Simulation summary

Task: estimate the the study of adsorption in HSE06+D4 (starting from r2SCAN's structures) result for the Sn6SiO8(110) surface (F-43m, No. 216) (remark: at this coverage).
Answer: ΔE_ads(OH) at the HSE06-D4 level 0.62 eV

Task: estimate the the study of adsorption in HSE06+D4 (starting from r2SCAN's structures) result for the IrSnZnMgSbO8(110) surface (P2_12_12_1, No. 19).
Answer: ΔE_ads(OH) at the HSE06-D4 level -0.61 eV

Q: What does the study of adsorption in HSE06+D4 (starting from r2SCAN's structures) give for the (100) facet of kyawthuite (bismuth antimonate) (slab: large)?
A: The ΔE_ads(OH) at the HSE06-D4 level is 2.39 eV.

Q: What does the study of adsorption in HSE06+D4 (starting from r2SCAN's structures) give for the TiMn2O5(001) surface (Cmcm, No. 63) (slab: large)?
A: The ΔE_ads(OH) at the HSE06-D4 level is 1.51 eV.

Q: What does the study of adsorption in HSE06+D4 (starting from r2SCAN's structures) give for the Al2La4O9(11-1) surface (P2_1/c, No. 14) (slab: large)?
A: The ΔE_ads(OH) at the HSE06-D4 level is -0.28 eV.

Q: What does the study of adsorption in HSE06+D4 (starting from r2SCAN's structures) give for the PtZrGe(001) surface (Pnma, No. 62)?
A: The ΔE_ads(OH) at the HSE06-D4 level is -1.27 eV.

Task: estimate the the study of adsorption in HSE06+D4 (starting from r2SCAN's structures) result for the (011) surface of NiCrO4 (Cmcm).
Answer: ΔE_ads(OH) at the HSE06-D4 level 1.70 eV

Q: What does the study of adsorption in HSE06+D4 (starting from r2SCAN's structures) give for the orthorhombic lutetium molybdate(100) surface?
A: The ΔE_ads(OH) at the HSE06-D4 level is 2.09 eV.

Task: estimate the the study of adsorption in HSE06+D4 (starting from r2SCAN's structures) result for the (100) surface of SrCu2O4 (P4/mnc).
Answer: ΔE_ads(OH) at the HSE06-D4 level 2.24 eV

Task: estimate the the study of adsorption in HSE06+D4 (starting from r2SCAN's structures) result for the (31-1) surface of Mg3Os2O8 (C2/m) (slab: large).
Answer: ΔE_ads(OH) at the HSE06-D4 level 0.34 eV

Q: What does the study of adsorption in HSE06+D4 (starting from r2SCAN's structures) give for the (001) surface of Bi2CuO4 (P4/ncc) (slab: large)?
A: The ΔE_ads(OH) at the HSE06-D4 level is 1.34 eV.

Q: What does the study of adsorption in HSE06+D4 (starting from r2SCAN's structures) give for the (013) surface of ZrRh2 (Pnma)?
A: The ΔE_ads(OH) at the HSE06-D4 level is -1.48 eV.

Q: What does the study of adsorption in HSE06+D4 (starting from r2SCAN's structures) give for the (010) facet of AlSbO4 (aluminium antimonate) (P2_1/c, No. 14) (slab: large)?
A: The ΔE_ads(OH) at the HSE06-D4 level is 1.32 eV.

Task: estimate the the study of adsorption in HSE06+D4 (starting from r2SCAN's structures) result for the TiBi12O20(110) surface (I23, No. 197) (slab: large).
Answer: ΔE_ads(OH) at the HSE06-D4 level 1.52 eV

Q: What does the study of adsorption in HSE06+D4 (starting from r2SCAN's structures) give for the (111) surface of LiBiO3 (Pnna)?
A: The ΔE_ads(OH) at the HSE06-D4 level is 0.18 eV.

Task: estimate the the study of adsorption in HSE06+D4 (starting from r2SCAN's structures) result for the AuCu3H(111) surface (Pm-3m, No. 221).
Answer: ΔE_ads(OH) at the HSE06-D4 level 0.00 eV

Q: What does the study of adsorption in HSE06+D4 (starting from r2SCAN's structures) give for the zircon-type lutetium vanadate(100) surface (I4_1/amd, No. 141) (slab: large)?
A: The ΔE_ads(OH) at the HSE06-D4 level is 2.25 eV.

Q: What does the study of adsorption in HSE06+D4 (starting from r2SCAN's structures) give for the (110) surface of Y2Ge2O7 (C2/m) (slab: large)?
A: The ΔE_ads(OH) at the HSE06-D4 level is 1.88 eV.